Simulation summary

When CsCl-type RhY is calculated with RPBE + Boltzmann transport with electron-phonon scattering (remark: the same calculation in r2SCAN missed its lab check on Hall coefficients for a constant mean free path; may not be converged), the low-field ordinary Hall constant at 295 K (positive if hole-like) is -0.026 ×10⁻¹⁰ m³/C.

When the reaction Zn(DME)* + 2 F* → Zn vacancy + ZnF2(DME)(g) (DME = 1,2-dimethoxyethane) at a top Zn atom (originally bonded to 4 F and 1 O) on fluorinated wurtzite ZnO(10-10), with 11.9 F per nm² (1.34 nm² cell) is calculated with RPBE//r²SCAN+rVV10 (remark: not checked against measurements; the surface is metastable, as it has a lower form), the etch product desorption energy is 0.97 eV.

When the gas-phase conversion of AlF3 to Al(NH2NH)F2 via protonolysis by N2H4 with release of HF is calculated with collision-limit rate theory on ωB97M-V//ωB97X-D3(BJ) (remark: this method missed its lab check on rates; no saddle was found, and the real rate may be far lower; the pair may be trapped as a complex), the log10 per-collision reaction probability (upper bound, 100 °C, high-pressure limit) is -9.3, the log10 per-collision reaction probability (upper bound, 200 °C, high-pressure limit) is -7.4, the log10 per-collision reaction probability (upper bound, 300 °C, high-pressure limit) is -6.1 and the log10 per-collision reaction probability (upper bound, 400 °C, high-pressure limit) is -5.2.

We ran transition-state theory on optB88-vdW//r²SCAN+rVV10 on the reaction [C4H10N]* + MoO2Cl2 → Cl* + [C4H10N]MoO2Cl* at a full inhibitor layer of butylamine (bound by BuNH2 → C4H10N* + ½ H2; 5.6 per nm²) on bare TiN(100) (1.78 nm² cell, gas at 10 Pa) (remark: not checked against measurements; from a constrained structure, not a true saddle; the top may be a constrained point on the way into the layer; with estimated vibrations) and found that its Arrhenius Ea of the reaction from the adsorbed state at 400 °C is 0.52 eV, its log10(k/s⁻¹) from the adsorbed state at 400 °C is 8.3, its log10 of the rate constant of the reverse reaction in s⁻¹ at 400 °C is -9.3 and its log10 of the reactive sticking probability at 400 °C is -4.0.

When the F-F pair (F_O–F_O) in alpha-quartz SiO2 (charge +1, spin 1/2, about C1 symmetry, nucleus: F with 1 Si at 1.59 Å, part of the defect, 2.68 Å from the atom with the most spin) is calculated with r²SCAN on HSE06 geometries (remark: this charge is never the stable one; in a test radical the isotropic part was over 25% off the all-electron value), the ¹⁹F isotropic hfc constant is 518 MHz and the anisotropic hf coupling A_aniso of ¹⁹F (A∥ = A_iso + 2A_aniso) is 177 MHz.

When the gas-phase reaction YFCl2 → YCl2 + F is calculated with a collision-limit estimate on ωB97M(2)//PBE0-D3(BJ) (remark: not checked against measurements), the upper bound on log10(k∞/s⁻¹) at 200 °C is -55.1, the upper bound on log10(k∞/s⁻¹) at 300 °C is -42.6 and the upper bound on log10(k∞/s⁻¹) at 400 °C is -33.8.

We ran DD-r²SCAN on Pd on Si's site in 4H-SiC (P63mc) (on the hexagonal site of Si, net spin 3 μB at charge -1 and 2 μB at charge -2) (remark: such values missed their lab check) and found that its Franck–Condon energy EFC in final charge state -1, from the ground-state geometry of initial charge state -2 is 0.26 eV, its Huang–Rhys factor for lattice relaxation after the charge-state change -2 → -1, evaluated in charge state -1 is 3.7, its effective harmonic phonon energy of the q = -1 potential energy curve in the -1/-2 configuration coordinate diagram is 59 meV, its Franck–Condon energy EFC in final charge state -2, from the ground-state geometry of initial charge state -1 is 0.27 eV, its Huang–Rhys factor for lattice relaxation after the charge-state change -1 → -2, evaluated in charge state -2 is 3.7 and its effective harmonic phonon energy of the q = -2 potential energy curve in the -1/-2 configuration coordinate diagram is 60 meV.

When P21/c HfO2 with N substituting on 3.12% of anion sites, charge-balanced by O vacancies at 1.56% site concentration (Hf32O61N2 cell, energetically most favorable orientation of this phase when held to the polar phase's (111) plane at 0% equibiaxial strain) is calculated with DFT-PBEsol (remark: not checked against measurements; the monoclinic phase is strongly distorted), the average low-frequency dielectric constant at constant strain is 24.5, the clamped static ε⊥, with the long axis at approx. 55° and the twofold axis at approx. 55° to the film normal and the normal within its acute angle is 22.3, the average high-frequency dielectric constant ε∞ is 5.03, the lowest eigenvalue of the clamped static dielectric tensor is 16.4, the intermediate principal component of the static permittivity tensor (clamped) is 23.8 and the highest principal static k value at fixed strain is 33.2.

We ran ωB97M-V//r²SCAN+rVV10 on the reaction Hf* + 4 F* + 3 Ga(NMe2)3(g) → Hf vacancy + HfF(NMe2)3(g) + 3 GaF(NMe2)2(g) at a top Hf atom (originally bonded to 5 F and 1 O) on am-HfO2 with 6.7 F per nm² of surface (1.19 nm² slab cell) (remark: r2SCAN+rVV10 missed its lab check on which materials etch; one patch of a glass that a learned potential made; the surface is metastable, as it has a lower form) and found that its energy of the overall reaction per atom removed is 5.83 eV.

When thermal ALD of Mo on Mo(110) from MoH2(EtCp)2, then (CH3)2NNH2 (doses: 10 Pa for 2 s then 100 Pa for 10 s, with 5 s purges) is calculated with a mean-field microkinetic model on rev-vdW-DF2 (worse than guessing on published processes) (remark: this model missed its lab check; the precursor already loosens a ligand as it lands; the model has no sink for the precursor's carbon, so any that stays limits growth; no growth of Mo, with solid C favoured; that may be false, as this functional puts deposition too far uphill), the net Mo gain per ALD cycle at a substrate temperature of 100 °C is 0.00 atoms/nm², the net Mo gain per ALD cycle at a substrate temperature of 200 °C is 0.00 atoms/nm², the net Mo gain per ALD cycle at a substrate temperature of 300 °C is 0.00 atoms/nm² and the net Mo gain per ALD cycle at a substrate temperature of 400 °C is 0.00 atoms/nm².

When an isolated [2-1-10] wire in vacuum, 0.87 nm in diameter, of Co (#194) (14 atoms in one repeat length) is calculated with DFT-PBEsol, the largest local magnetic moment on any atom is 1.78 μ_B, the minimum atomic magnetic moment m_min (negative when opposite to the largest moment) is 1.59 μ_B and the Σμ_i over all atoms in the 14-atom cell is 24.00 μ_B.

We ran DFT-r2SCAN on an O atom (bonded to 1 In, 1 Ga and 2 Zn; 2.88 Å from the defect) at an O vacancy holding one H (charge +1; as H on metal; the missing O was bonded to 1 Ga and 2 Zn; nearest metals Ga at 1.5 Å, Zn at 2.0 Å, Zn at 2.6 Å, Ga at 2.9 Å and Ga at 2.9 Å) in a-InGaZnO4 obtained at a quenching rate of 3 K ps⁻¹ (remark: not checked against measurements; a learned potential made the glass; includes a lasting rearrangement of the glass; without the cell's charged background, about 0.2 eV higher per unit of positive charge; with the core hole its sign may differ) and found that its initial-state O 1s binding energy relative to the average for oxygen in the defect-free film is 0.35 eV and its defect-induced initial-state shift in the O 1s binding energy of the same atom is -0.11 eV.

When TaBr on Al-terminated Al3Ta(110) is calculated with rev-vdW-DF2, the Bader charge on the adsorbate (net) is -0.93 e, the ΔΦ_ads at an area of 1.4 nm² per adsorbate is 0.43 eV and the highest unscaled harmonic adsorbate frequency ω_max is 258 1/cm.

When gaseous SiH3CH2 is calculated with ωB97X-D3(BJ), the net dipole moment is 0.74 D.

When near-surface outward diffusion of atomic O in the Si-terminated NiSi2(111) slab (2.0 O nm⁻², initial state: lowest-energy site 2.58–5.16 Å deep, final state: lowest-energy site ≤ 2.58 Å deep) is calculated with BEEF-vdW + harmonic transition-state theory on rescaled rev-vdW-DF2 geometries and vibrations (remark: not checked against measurements; a whole plane shifted sideways, so it may depend on the slab's size), the log₁₀ k (T = 200 °C, k in s⁻¹) is 4.3, the log₁₀ k (T = 300 °C, k in s⁻¹) is 5.8 and the log₁₀ k (T = 400 °C, k in s⁻¹) is 6.8.

When an H atom (neighbours In at 1.83 Å (which has 5 O), Zn at 1.87 Å (4 O), In at 2.27 Å (5 O); nearest O at 2.34 and 2.41 Å) at interstitial H (charge -1; as H on metal; nearest metals In at 1.8 Å, Zn at 1.9 Å, In at 2.3 Å, Ga at 2.5 Å and Zn at 3.4 Å) in amorphous phase of In-Ga-Zn-O with 5:1:3 cation stoichiometry is calculated with HSE06 on r²SCAN geometries (remark: such values missed their lab check, which had only other elements; a learned potential made the glass; usually not the lowest form at this charge), the ²H QCC (C_Q) is 0.033 MHz and the EFG asymmetry parameter η is 0.64.